First-principles data

formula	symmetry	theory	result
orthorhombic NbInF5	#74	r²SCAN shifted to the HSE06 gap	refractive index at 589 nm (along a) 1.67; refractive index at 589 nm (along b) 1.69; refractive index at 589 nm (along c) 1.64
monoclinic BaRb2As2O6	#12	r²SCAN shifted to the HSE06 gap	refractive index at 589 nm (along b) 1.72; refractive index at 589 nm (at 13° from a) 1.73; refractive index at 589 nm (at 20° from c) 1.78
hexagonal Ti4Y2Ba6O17	#194	r²SCAN shifted to the HSE06 gap	refractive index at 589 nm (across c) 2.01; refractive index at 589 nm (along c) 2.06
orthorhombic InNaOS	#26	r²SCAN shifted to the HSE06 gap	refractive index at 589 nm (along a) 2.10; refractive index at 589 nm (along b) 1.99; refractive index at 589 nm (along c) 1.94